Simulation summary

- unsupported (112) nanosheet comprising 8 cationic layers of t-HfO2 (P42/nmc), indices in the a, b, c = 3.6, 3.6, 5.2 Å setting, adsorbate-free: r2SCAN+rVV10 (remark: not checked against measurements; it may have no barrier to the lower form; only metastable) surface stress f_xx (x along the 5.04 Å cell edge, tensile > 0) -3.47 N/m, tension-positive surface stress at right angles to the cell's 5.04 Å side 4.21 N/m, magnitude of the surface shear stress along the 5.04 Å cell edge 0.20 N/m
- substrate-free Hf0.5Zr0.5O2 film with a thickness of 12 cation layers, cut parallel to the (001) plane of the polar Pca21 crystal, P ∥ c, alt. Hf/Zr planes, 1×2 cell, 1 O²⁻ per 53 Å² relocated from (−) face to (+) face: r2SCAN+rVV10 (remark: not checked against measurements) surface stress f_xx (x along the 5.04 Å cell edge, tensile > 0) 0.36 N/m, tension-positive surface stress at right angles to the cell's 5.04 Å side 2.02 N/m, magnitude of the surface shear stress along the 5.04 Å cell edge 0.46 N/m